First-principles data

Cs2Pb2Cl3Br3 [P4mm, #99] by PBEsol → energy relative to the P-4m2 ordering -0.760 meV atom⁻¹
CuPt-ordered Ga2PAs by PBEsol → energy relative to the P-4m2 ordering 1.714 meV atom⁻¹
CuZnO2 [F-43m, #216] by r2SCAN (remark: doubtful: it includes the strain energy of another functional's geometry) → energy relative to the P-4m2 ordering -1.581 meV atom⁻¹
Mg2SSe [Ima2, #46] by HSE06 (remark: doubtful: it includes the strain energy of another functional's geometry) → energy relative to the P-4m2 ordering 1.164 meV atom⁻¹
AlGaAs2 [F-43m, #216] by PBEsol → energy relative to the P-4m2 ordering -1.000 meV atom⁻¹
Rb3K3Ag2O2 [P4mm] by PBE+D4 → energy relative to the P-4m2 ordering -0.800 meV atom⁻¹
InAlSb2 [R3m, #160] by PBE0 (remark: doubtful: it includes the strain energy of another functional's geometry) → energy relative to the P-4m2 ordering 8.065 meV atom⁻¹
GaAlSb2 [R3m, #160] by PBE → energy relative to the P-4m2 ordering -0.802 meV atom⁻¹